Relaxed structures from a DFT study of the aqueous equilibrium [Sr(NH2OH)(H2O)7]²⁺ ⇌ [Sr(NH2OH)(OH)(H2O)6]⁺ + H⁺; ligand, in any protonation state: hydroxylamine

They can include metastable forms and fragments. Learned potentials proposed many of the starting structures.

A dissolved species (16 H, 1 N, 8 O and 1 Sr atoms, charge +1, singlet), relaxed in B3LYP-D4 in a continuum of water:
26
pbc="F F F"
Sr 0.028 -0.433 0.156
N 0.112 2.488 -1.706
O -0.824 1.42 -1.558
H -0.204 3.262 -1.112
H 0.039 2.838 -2.667
O -1.286 -2.053 1.677
O -0.213 1.593 1.785
O -2.532 0.471 0.129
O -0.386 -0.924 -2.466
O 1.248 -2.644 -0.442
O 1.781 -0.878 2.057
O 2.018 0.909 -0.802
H -2.212 -1.96 1.947
H -3.247 0.013 -0.337
H 2.619 -0.391 2.092
H 1.833 -3.168 0.125
H 2.711 1.322 -0.268
H -0.586 0.065 -2.366
H 0.304 1.68 2.6
H -1.186 -1.326 -2.834
H -2.111 1.075 -0.547
H -1.082 1.969 1.994
H 1.461 1.674 -1.191
H 1.511 -0.974 2.984
H 1.203 -3.121 -1.284
H -0.996 -2.906 2.035

A dissolved species (16 H, 1 N, 8 O and 1 Sr atoms, charge +1, singlet), relaxed in B3LYP-D4 in a continuum of water:
26
pbc="F F F"
Sr -0.141 0.074 -0.009
N 2.125 -0.158 1.597
O 1.848 0.47 2.852
H 2.39 -1.125 1.81
H 2.975 0.283 1.234
O -1.181 -0.585 -2.349
O 1.665 -1.366 -1.38
O -1.426 2.269 -0.813
O -0.236 -2.343 1.008
O -2.691 -0.611 0.362
O -0.466 1.211 2.158
O 1.553 1.725 -1.155
H -2.004 -0.224 -2.713
H -0.629 -0.782 -3.121
H 1.949 -1.091 -2.265
H 1.551 -2.327 -1.446
H -2.113 2.623 -0.227
H -1.814 2.311 -1.701
H -0.998 -2.931 0.901
H 0.529 -2.932 1.099
H -3.334 -0.476 -0.352
H -3.128 -0.26 1.154
H 0.88 0.812 2.704
H -1.169 1.093 2.812
H 2.507 1.666 -0.991
H 1.359 2.675 -1.172

A dissolved species (14 H, 1 N, 7 O and 1 Sr atoms, charge +1, singlet), relaxed in B3LYP-D4 in a continuum of water:
23
pbc="F F F"
Sr -0.085 -0.134 0.485
N -0.091 0.807 -2.892
O 0.908 0.341 -1.979
H 0.195 1.738 -3.213
H -0.049 0.211 -3.726
O -1.971 0.486 -1.098
O -0.805 1.41 2.388
O 1.471 1.921 -0.027
O 1.617 -1.14 2.11
O 0.655 -2.073 -1.125
O -1.837 -1.675 1.542
H -2.641 1.18 -1.015
H -1.41 0.707 -1.932
H -0.433 2.276 2.617
H -1.448 1.212 3.087
H 2.408 2.009 0.2
H 1.431 1.48 -0.935
H 1.849 -0.802 2.989
H 2.27 -1.832 1.919
H 0.866 -1.263 -1.692
H 1.463 -2.605 -1.084
H -2.688 -1.919 1.145
H -1.678 -2.336 2.234

A dissolved species (16 H, 1 N, 8 O and 1 Sr atoms, charge +1, singlet), relaxed in B3LYP-D4 in a continuum of water:
26
pbc="F F F"
Sr 0.28 0.049 0.16
N -2.896 -0.14 -0.91
O -2.075 -0.866 0.01
H -2.944 -0.674 -1.786
H -3.854 -0.143 -0.544
O -0.293 -2.527 -0.764
O 2.043 1.997 0.039
O 2.659 -1.024 -0.106
O 0.319 -1.487 2.286
O -1.279 1.944 -0.83
O -0.069 1.501 2.309
O 0.474 0.036 -2.449
H -0.249 -3.283 -0.161
H -1.159 -2.044 -0.54
H 2.702 2.023 -0.671
H 1.789 2.923 0.176
H 3.454 -0.609 0.264
H 2.811 -1.977 -0.02
H 0.525 -2.432 2.214
H 0.728 -1.206 3.119
H -1.611 2.643 -0.249
H -2.054 1.284 -0.945
H -0.177 2.464 2.268
H -0.68 1.211 3.004
H 1.106 -0.527 -2.922
H 0.449 0.865 -2.952

A dissolved species (16 H, 1 N, 8 O and 1 Sr atoms, charge +1, singlet), relaxed in B3LYP-D4 in a continuum of water:
26
pbc="F F F"
Sr 0.033 -0.43 0.154
N 0.124 2.489 -1.711
O -0.814 1.422 -1.57
H -0.191 3.26 -1.111
H 0.051 2.846 -2.669
O -1.302 -2.052 1.653
O -0.191 1.599 1.778
O -2.52 0.489 0.126
O -0.368 -0.924 -2.47
O 1.255 -2.648 -0.436
O 1.783 -0.884 2.055
O 2.027 0.903 -0.813
H -2.218 -1.937 1.949
H -3.24 0.033 -0.333
H 2.666 -0.484 2.025
H 1.657 -3.258 0.2
H 2.72 1.314 -0.277
H -0.568 0.065 -2.372
H 0.334 1.699 2.587
H -1.167 -1.326 -2.84
H -2.096 1.085 -0.556
H -1.055 1.986 1.986
H 1.471 1.67 -1.199
H 1.535 -0.867 2.993
H 1.069 -3.182 -1.223
H -0.994 -2.869 2.074

A dissolved species with 12 outer waters (40 H, 1 N, 20 O and 1 Sr atoms, charge +1, singlet), relaxed in B3LYP-D4 in a continuum of water:
62
pbc="F F F"
Sr 0.228 0.444 0.036
N 2.445 0.541 1.727
O 2.139 1.434 2.805
H 2.725 -0.345 2.156
H 3.29 0.914 1.287
O -0.782 0.956 -2.503
O 1.397 -1.295 -1.622
O -0.906 2.841 -0.498
O 0.301 -1.838 1.409
O -2.228 -0.538 -0.153
O -0.355 1.445 2.261
O 2.131 1.801 -1.268
H -1.535 0.398 -2.786
H -0.074 0.836 -3.167
H 1.539 -0.843 -2.481
H 0.877 -2.116 -1.821
H -1.719 3.009 0.042
H -1.193 2.535 -1.378
H -0.29 -2.531 1.051
H 1.185 -2.254 1.551
H -2.622 -0.515 -1.052
H -2.904 -0.133 0.447
H 1.134 1.569 2.691
H -0.913 2.233 2.311
H 3.059 1.583 -1.009
H 2.014 2.771 -1.135
O 4.634 0.916 -0.567
H 5.324 1.071 -1.23
H 4.455 -0.056 -0.595
O -0.861 -0.65 3.69
H -0.494 -1.275 3.03
H -0.718 0.238 3.209
O -4.002 0.64 1.545
H -3.889 0.156 2.41
H -4.935 0.537 1.304
O -3.076 -0.589 -2.812
H -3.088 -1.47 -3.218
H -3.886 -0.154 -3.12
O 1.336 4.376 -0.714
H 0.44 3.968 -0.629
H 1.264 5.001 -1.452
O -0.075 -3.545 -2.036
H -0.578 -3.523 -2.864
H -0.752 -3.492 -1.319
O 3.829 -1.718 -0.544
H 4.342 -2.327 -1.096
H 2.948 -1.622 -0.997
O -3.526 -0.688 3.833
H -2.527 -0.748 3.795
H -3.839 -1.604 3.787
O -1.735 -3.193 0.103
H -2.078 -2.264 0.05
H -2.468 -3.746 0.41
O 2.852 -2.766 1.804
H 2.974 -3.727 1.832
H 3.291 -2.47 0.97
O 1.723 0.6 -3.657
H 2.005 1.181 -2.907
H 2.306 0.798 -4.403
O -3.001 3.185 1.197
H -3.734 3.758 0.928
H -3.409 2.3 1.36
